Simulation summary

With r2SCAN+U ΔSCF, scaled to measurement, we obtain for Sr4Al6O13 (I-43m) an estimated position of the lowest-energy 4f–5d absorption of trivalent cerium of 3.76 eV.
Calculations on the (010) surface of TiTa5C2N (Cm) with r2SCAN meta-GGA yield a specific surface energy of 3.17 J/m2.
With HSE06 hybrid DFT, we obtain for ordered ZrTe0.5S1.5 (P-3m1) a computed minimum vertical gap between the valence and conduction bands of 0.68 eV and a computed energy gap including spin-orbit interaction of 0.38 eV.
As measured, BeTe (zinc blende, F-43m) has a smallest direct gap of 4.1 eV (300 K, optical reflection). As measured, BeTe (zincblende, F-43m) has a density of 5.09 g/cm³ (calculated density). With r2SCANh, we obtain for wurtzite BeTe a computed minimum vertical gap between the valence and conduction bands of 3.70 eV, a ρ of 5.03 g/cm³ and an energy above the convex hull of competing phases of 6 meV/atom.
With r2SCAN meta-GGA, we obtain for Yb2TaN3 (C2/c) a computed VBM–CBM gap of 0.16 eV.
Calculations on Sc12Sb4N11 (P-3m1) with r2SCAN meta-GGA yield a ρ of 5.03 g/cm³, an energy above the convex hull of competing phases of 57 meV/atom, an energy of cohesion of 5.92 eV atom⁻¹ and a density of states at the Fermi energy of 0.14 per eV per atom.
Calculations on CaTa2Ru3 (P4/mmm) with r2SCAN meta-GGA yield a formation energy of -0.34 eV atom⁻¹.
With r2SCAN meta-GGA, we obtain for Pt2Al (Pnma) a ρ of 15.84 g/cm³, an energy above the convex hull of competing phases of -13 meV/atom, an energy of cohesion of 5.88 eV atom⁻¹ and a density of states at the Fermi energy of 0.36 per eV per atom.
With r2SCAN+rVV10, we obtain for the (0001) facet of Tl2SnAs2O6 (P-3m1) an ionisation energy of 5.34 eV.
Calculations on Sc2Mo3O12 (R-3c) with r2SCAN meta-GGA yield a formation energy of -2.67 eV atom⁻¹.
With r2SCAN meta-GGA, we obtain for SrLa3Sc2Ir2O12 (P1) (remark: the magnetic order is undecided) a largest local moment of 0.27 μ_B, a Js of 0.05 T, an abs((N_↑ − N_↓)/(N_↑ + N_↓)) at EF of 96 % and an energy change from FM to the most stable non-FM ordering of 2 meV per magnetic atom.
Calculations on Ba2Si3O8 (P21) with r2SCAN+U, at the ground state's structure yield a Ce(III) 5d level depth below EC (est.) of 1.07 eV.
Calculations on the (011) surface of VSbO4 (C2/c) with r2SCAN+rVV10 yield a specific surface energy of 0.23 J/m2.
Calculations on Y2Sc6Hf3S9 (Cm) with r2SCAN meta-GGA yield a ρ of 5.19 g/cm³, an energy above the convex hull of competing phases of 132 meV/atom, an energy of cohesion of 5.67 eV atom⁻¹ and a density of states at the Fermi energy of 0.31 per eV per atom.
With r2SCAN meta-GGA, we obtain for the (11-23) facet of Pd3Te2 (R32) a specific surface energy of 0.67 J/m2.
Calculations on the (11-2) facet of Ca4(CN2)N2 (P2/m) with r2SCAN meta-GGA yield an adsorption energy of intact H2 (r²SCAN) of -0.09 eV.
Calculations on ZrTaN (P4/nmm) with r2SCAN meta-GGA yield a net magnetization of 0.00 μB/atom.
With r2SCAN meta-GGA, we obtain for the (012) facet of PaTaC2 (Pnma) a specific surface energy of 2.68 J/m2.
Calculations on ZnBeGe2N4 (Pmn21) with HSE06 hybrid DFT yield a computed minimum vertical gap between the valence and conduction bands of 3.85 eV, a ρ of 5.63 g/cm³ and an energy above the convex hull of competing phases of 23 meV/atom.
With r2SCAN meta-GGA, we obtain for the (10-14) facet of La3TbAu2As4 (R-3m) a specific surface energy of 0.87 J/m2.
Calculations on Heusler Ni2ZnGe with OFR2 yield a ρ of 9.08 g/cm³ and a density of states at the Fermi energy of 0.46 per eV per atom.
With r2SCAN+rVV10, we obtain for Ag5ScIn4S10 (I-42d) a ρ of 4.69 g/cm³, an energy above the convex hull of competing phases of 35 meV/atom and an energy of cohesion of 3.75 eV atom⁻¹.
With r2SCAN+rVV10, we obtain for Ni22Ge7Se4 (Amm2) a cell volume per atom of 13.2 Å³/atom.
With GGA-PBEsol, we obtain for Ti6Fe5In2 (Cmmm) a cell volume per atom of 14.2 Å³/atom.